Simulation summary

According to HISS, the point defect Co_La in A-La2O3 (μ_tot(q = +1) = 5 μB, μ_tot(q = 0) = 4 μB) has a total mass-weighted distortion ΔQ (+1/0) of 2.49 amu^½ Å and a largest atom displacement on changing charge state, +1/0 of 0.14 angstrom.